First-principles data

HSE predicts that substitutional iridium in c-Si (charge 0, spin 1/2, about C3v symmetry, nucleus: Si with 4 Si at 2.35 to 2.36 Å, 5.86 Å from the atom with the most spin, mean of 3 alike) has a net spin on the atom (in its Voronoi cell) of 0.023 electrons, a net s spin on the atom (in its PAW sphere) of 0.002 electrons, a net p spin on the atom (in its PAW sphere) of 0.009 electrons and a net d spin on the atom (in its PAW sphere) of 0.001 electrons.